Computed values

Formula	System	Method	Remark	Vacuum level offset between the modified and unmodified surfaces (modified minus unmodified), referenced to the bulk-like region of the slab [eV]
Ge(111), with one Cl on each top Ge atom, after adsorbing 7.2 O per nm²	1.25 nm² cell	rev-vdW-DF2//r²SCAN+rVV10	a rebuilt layer, which a real surface needn't reach; r2SCAN+rVV10 missed its lab check on level shifts	0.14